First-principles data

Rb2LuYO4 (P2/m); r²SCAN; cell volume per atom 17 Å^3/atom
NiRh2O4 (Imma); r²SCAN; cell volume per atom 11 Å^3/atom
Bi3(BF4)2F7 (P-42m, tetragonal); r²SCAN; computed E_gap 4.2 eV
(PH3)(NH3) (Cm, monoclinic); r²SCAN+D4; cell volume per atom 11 Å^3/atom